rev-vdW-DF2 run on β-Si3N4(0001) surface terminated with 6.0 NH2 and 6.0 NH per nm², band of the N-H stretch of weakly hydrogen-bonded NH bonded to two Si (one mode per cell) at the reacting site after the step N-H* + SiHCl3 → N-SiHCl2* + HCl, 1.5 nm² supercell (remark: the product may have lower forms) finished: mean bond distance of the stretching bonds = 1.026 Å
LAK on r2SCAN geometries run on amorphous indium-zinc oxide (2:1 In:Zn), O atom (bonded to 4 In; 2.28 Å from the defect) at an O vacancy (charge +2; the missing O was bonded to 4 In; nearest metals In at 2.1 Å, In at 2.3 Å, In at 2.5 Å, In at 2.6 Å and In at 3.3 Å) (remark: such values missed their lab check; a learned potential made the glass) finished: C_Q(¹⁷O) = 2.69 MHz
r2SCAN with half a core hole run on a-InGaZnO4 (low density, 5.53 g/cc), O atom (of a hydroxyl; neighbours In at 2.18 Å (which has 6 O), In at 2.25 Å (6 O); H at 0.967 Å; 0.97 Å from the defect) at interstitial H (charge +1; as a hydroxyl; nearest metals In at 2.7 Å, In at 2.8 Å, In at 3.0 Å, Ga at 3.2 Å and Ga at 3.3 Å), 1 eV broadening, energies calibrated against the measured ZnO peak (remark: such values missed their lab check; a learned potential made the glass; includes a lasting rearrangement of the glass) finished: O K-edge onset energy (σ = 0.25 Mb) = 532.80 eV, centre of gravity of the oxygen K-edge X-ray absorption spectrum over 528–548 eV = 539.74 eV, photon energy of the 1st of 2 absorption maxima at the oxygen K edge = 536.0 eV, O K-edge XAS peak position (peak 2 of 2) = 540.1 eV
HSE06 run on monoclinic HfO2 (P21/c), sulfur–copper complex (S_O–Cu_i), most favourable atomic arrangement for each defect charge (remark: not checked against measurements) finished: (+/−) level relative to the valence band maximum = 4.73 eV, pressure derivative of the (+1/-1) level position above the valence-band maximum = 36 meV/GPa, pressure coefficient of the energy separation from the (+1/-1) level up to the CBM = -36 meV/GPa
r2SCAN ΔSCF on r2SCAN+rVV10 geometries run on clean (110)-oriented InAs surface, N atom (in C2H6N; bonded to 2 C, and to In of the surface) of the adsorbed product of the step SiMe3(NMe2) → SiMe3* + NMe2*, surface concentration Γ = 0.64 nm⁻² (remark: its lab check passed, but had no case like this; the product may have lower forms) finished: EB(N 1s) (adsorbate-free surface E_vac = 0, calibrated to one experimental line) = 401.55 eV
r2SCAN+rVV10 run on bare Al(111), reaction OMe* + H* → MeOH (ligand's removal by adsorbed hydrogen; following MeOH → OMe* + H*), 1.10 nm² cell (remark: not checked against measurements) finished: reaction energy including product desorption = 1.05 eV, surface reaction energy excluding product desorption = 0.49 eV, desorption energy E_des (gaseous product) = 0.56 eV
HSE06-D3//r2SCAN+rVV10 run on NH2 on OH/H-terminated GaN(10-10), one OH per top Ga and one H per top N, coverage 1.01 × 10¹⁴ cm⁻², molecular state (remark: not checked against measurements) finished: Ead (negative values indicate attraction to the surface) = -0.44 eV
harmonic transition-state theory on rev-vdW-DF2 run on the reaction WO2* → WO* + O* on Si-terminated tetragonal WSi2(112) precovered with 12.1 O per nm², 1.24 nm² cell (remark: this method missed its lab check on clean surfaces' barriers; the surface itself rearranges; the layer rearranges into a higher form than its reference, and a lower one may exist; may include a further rebuilding of the surface; no saddle, and the path may rise further) finished: log₁₀(k_−1/s⁻¹), reverse step, per site with θ = 1 for each reacting adsorbate, T = 300 °C = 6.2
rev-vdW-DF2 run on bilayer of GaSe-type GaInSe2 (Se-In-Ga-Se from the bottom) on SnSe2 in AbC BaaB stacking, stacking written from the bottom layer up, anion sites capitalized, lattice mismatch fully accommodated by strain (remark: not checked against measurements) finished: valence band edge referenced to the upper vacuum level = -5.837 eV, CB edge position vs. top vacuum level = -5.305 eV
harmonic transition-state theory on optB88-vdW//rev-vdW-DF2 run on the reaction Mo(Cp)* → Mo* + (Cp)* on Mo(110) (remark: the same calculation in rev-vdW-DF2 missed its lab check on barriers; an adsorbate's ring lies on the surface, and has nearly left its metal) finished: log10 k_fwd (s⁻¹) at 200 °C = 11.4, log10 k_fwd (s⁻¹) at 300 °C = 11.7, log10 k_fwd (s⁻¹) at 400 °C = 11.8
PBEsol run on hydroxylated (1-102) surface of α-Al2O3 at OH coverages of 4.1 nm⁻² (terminal) and 4.1 nm⁻² (bridging), band of the O-H stretch of OH bonded to Al and Hf (the higher in wavenumber of 2 such; one mode per cell) at the reacting site after the step O-H* + HfCl4 → O-HfCl3* + HCl, 1.2 nm² supercell (remark: not checked against measurements; the product may have lower forms; rough, from few k-points) finished: absolute IR intensity A per cell (E ∥ surface, both directions summed) = 40 km/mol
RPBE on r2SCAN geometries run on W2C (P-31m), vacancy-assisted gallium migration, replacing tungsten, with a tungsten-site vacancy as its partner (remark: the same calculation in r2SCAN missed its lab check) finished: Q at fixed vacancy concentration = 2.41 eV
RPBE//rev-vdW-DF2 run on CH3CH2I* → C2H5* + I* step on an Ru(0001) surface pre-dosed with 4.9 C2H5 per nm², 1.02 nm² surface supercell (remark: not checked against measurements; the layer has a lower arrangement that the search missed; the search may have missed a lower arrangement of the layer) finished: reaction energy with each species adsorbed separately = -0.92 eV
LDA run on zinc-blende-type ZnO alloyed with Co at a cation fraction of 8.33%, unstressed, disorder represented by a single Zn44Co4O48 quasirandom cell (remark: not checked against measurements; a structure has almost no gap, so the k-mesh may be too coarse; an electronic state is unsure) finished: total energy difference with respect to the wurtzite phase = 7.9 meV per formula unit
PBEsol on r2SCAN geometries run on interstitial Pd impurity in hydrogenated silicon nitride dielectric (amorphous SiN:H, [H] = 20 at.%), charge state q = 0, arithmetic mean over cells (remark: not checked against measurements; the glass is a bond-switching model; the guest binds to a flaw of the glass in some cells) finished: diffusion barrier for 10 Å of travel starting at the global-minimum site = 1.53 eV
HSE06 ΔSCF run on SiO2 on Si0.75Ge0.25(001) strained to Si, O atom (bonded to 2 Si at 1.60 to 1.64 Å with an angle of 150°; 3.0 Å from the defect's centre; 4.2 Å into the amorphous SiO2 from the interface) at interstitial H (charge -1; 4.5 Å into the amorphous SiO2 from the interface) in a stack (remark: atoms' shifts narrowly missed their lab check; one small model of the interface; the alloy is an ordered stand-in) finished: O 1s chemical shift relative to the same atom in the absence of the defect = -0.88 eV
DD-PBE0 on HSE06 geometries run on α-quartz SiO2 (P3221), magnesium–potassium complex (Mg_Si–K_i), q = 0, S = 1/2, approximately C1 symmetry (remark: HSE06, which gave the structure, may spread the hole too far) finished: spin population summed over all K atoms = 0.00 electrons, spin population summed over all Mg atoms = -0.01 electrons, spin population summed over all O atoms = 1.00 electrons, spin population summed over all Si atoms = 0.00 electrons
r2SCAN run on amorphous indium-zinc oxide (1:1 In:Zn), O atom (bonded to 1 In and 3 Zn; 2.80 Å from the defect) at an O vacancy holding one H (charge -1; as H on metal; the missing O was bonded to 1 In and 3 Zn; nearest metals Zn at 2.2 Å, Zn at 2.2 Å, Zn at 2.2 Å, In at 2.3 Å and Zn at 2.7 Å) (remark: such values missed their lab check; a learned potential made the glass; it may ionize in a larger cell; metals trap two of the electrons, and in HSE06 such forms are almost never as stable as charge +1; the sign means little, as η is near 1) finished: C_Q(¹⁷O) = 2.57 MHz, EFG tensor asymmetry = 0.99
PBEsol run on single Na atom adsorbed on Cu(111) (remark: the same calculation in r2SCAN+rVV10 missed its lab check on barriers; a barrier under about 0.01 eV isn't resolved) finished: adatom migration barrier for hopping in the most favorable direction = 0.006 eV
r2SCAN+rVV10 run on a free-standing (011) film of 8 cation layers cut from polar orthorhombic (Pca21) Hf0.5Zr0.5O2, polar axis c, Hf and Zr in alternate planes, at -3% biaxial strain, bare (remark: this method missed its lab check; it may have no barrier to the lower form; only metastable) finished: cation interlayer relaxation Δd_7,8 vs. bulk (counted from the P+ surface) = -13.2 %
rev-vdW-DF2 run on surface reaction MoF6* + SiH3* ⟶ MoF5* + SiH3F* on the Si-terminated Mo5Si3(110) slab (remark: a lower path, on which other bonds change too, may exist; further bonds break past the saddle) finished: molybdenum-fluorine distance in the activated complex (bond being broken) = 3.65 Å, length of the forming F-Si bond in the transition state = 3.02 Å, abs(ν_imag) at the TS, rigid slab = 69 cm^-1, net QTAIM charge on the adsorbate in the transition state = -1.89 e, ZPE correction to Ea,fwd = -0.06 eV
r2SCAN run on VAl3 (I4/mmm), (101) surface, D022 structure, 17.0 Å slab, with a stepped cut in a cell of 4.89 × 7.21 Å at 74° (remark: r2SCAN probably overstates the clean faces' magnetism) finished: E_vac − EF = 4.16 eV
rev-vdW-DF2 run on adsorbed Al(C2H5)Cl2 on Al-terminated NiAl(100) finished: zero-point energy change on adsorption (ΔZPE) = 0.01 eV, Bader charge on the adsorbate (net) = -1.29 e, ΔΦ (after minus before adsorption) at one adsorbate per 1.0 nm² = 0.03 eV, maximum harmonic vibrational wavenumber of the adsorbate = 2984 cm^-1
LAK ΔSCF on r2SCAN geometries run on amorphous 5:1:6 indium-gallium-zinc oxide, Zn atom (neighbours O at 1.95, 2.01, 2.08, 2.09 and 2.33 Å; nearest metal Zn at 2.83 Å; 3.82 Å from the defect) at interstitial H (charge +1; as a hydroxyl; nearest metals In at 2.6 Å, Zn at 2.7 Å, In at 2.8 Å, In at 2.8 Å and Ga at 2.9 Å) (remark: not checked against measurements; a learned potential made the glass; without the cell's charged background, about 0.2 eV higher per unit of positive charge) finished: Zn 2p binding energy relative to the average for zinc in the defect-free film = 0.23 eV